| crystal | case | method | remark | core-level Hf 4f7/2 binding energy (from the vacuum level of the adsorbate-free surface, calibrated to one measured line) [eV] |
|---|---|---|---|---|
| amine-functionalized monoclinic HfO2(001) bearing 3.8 bridging NH2 and 3.8 bridging OH groups per square nanometer | surface Hf atom (bonded to 5 O and N, and to As of the adsorbate; 1.3 Å below the adsorbate-free surface's top heavy atom) beside intact adsorbed AsH3, adsorption density 0.95 nm⁻² | HSE06 ΔSCF on r2SCAN+rVV10 geometries | its lab check passed, but had no case like this; the surface is metastable, as it has a lower form; its calibration, in a metal, may not carry over; less sure for a transition metal in a compound | 20.54 |